## an As dangling bond (backed by two Ga) near the interface of Al2O3 on As-terminated GaAs(001), 0.7 Å into the GaAs from interface 1, the upper As-terminated (001) face of GaAs against Al2O3, total charge 0, reaction: among the atoms of As-H + HF, a step that breaks As-H and F-H and forms As-As and H-H
r2SCAN results
remark: one path at one site in one model; not checked against measurements
product-state energy referenced to the isolated neutral passivated defect and gaseous HF: -1.68 eV